First-principles data

Sc$_{3}$Ir$_{2}$Zn(1 0 1) surface in P4/mmm, #123, 12.1-Å-thick slab | LDA (remark: doubtful: it includes the strain energy of another functional's geometry) | surface energy γ 2.3 J/m²
La$_{2}$Nb$_{2}$O$_{5}$S$_{2}$ in I4/mmm, #139 | PBEsol+DMFT | max. long-lived d moment (PM state) 0.298 Bohr magnetons | highest instantaneous on-site magnetic moment of the d electrons 1.501 Bohr magnetons